Simulation summary

compound  functional  remark  0 K dissociation energy [eV]
gas-phase dissociation GeMeI3⁺ (rearranged) → GeI3 + CH3⁺  ωB97M-V//ωB97X-D3(BJ)  not checked against measurements  3.75